Crystal  Case  Method  Angular deviation from ⟨111⟩ of the motion of the aluminum atom in the defect [deg]
Si-I  Li in an interstitial position complexed with substitutional Al, charge 0, C3v symmetry, local vibrational mode: the only one, shared by the defect's Al and Li  DFT-r2SCAN  1